Simulation summary

crystal  case  functional  remark  ¹⁷O C_Q [MHz]
amorphous phase of InGaZnO4 (3 K/ps quench)  O atom (bonded to 3 In and 1 Zn; 3.53 Å from the defect) at an O vacancy holding two H (charge +2; as one H on metal and a hydroxyl; the missing O was bonded to 2 In and 1 Zn; nearest metals In at 2.1 Å, Zn at 2.1 Å, In at 2.2 Å, Ga at 2.9 Å and Zn at 3.4 Å)  LAK on r2SCAN geometries  such values missed their lab check; a learned potential made the glass  -2.56